Calculated properties

With DFT-r2SCAN, we obtain for N migration by the interstitial mechanism in TaSi2 in P6222 (at the highest saddle for diffusion within the (001) plane, N next to 1 Si and 2 Ta) a vibrational quantum of N for the lower of two modes orthogonal to the reaction coordinate (rigid host) of 84 meV and a higher vibrational energy ħω of N perpendicular to the migration path (host atoms fixed) of 87 meV.